{"compound": "ordered SnTe₀.₅Se₀.₅", "space_group": "R3m", "method": "r2SCAN+rVV10", "tellurium electric field gradient (Vzz) [×10²¹ V/m²]": 4.44, "EFG asymmetry (Te)": 0.00, "selenium electric field gradient (Vzz) [×10²¹ V/m²]": -6.27, "EFG asymmetry (Se)": 0.00}
{"compound": "KO₈S₂Sc", "space_group": "P-3m1", "method": "DFT (r2SCAN)", "potassium electric field gradient (Vzz) [×10²¹ V/m²]": 0.116, "EFG asymmetry (K)": 0.00, "magnitude of CQ(K) [MHz]": 0.169, "highest K NQR frequency [MHz]": 0.084, "scandium electric field gradient (Vzz) [×10²¹ V/m²]": -0.035, "EFG asymmetry (Sc)": 0.00}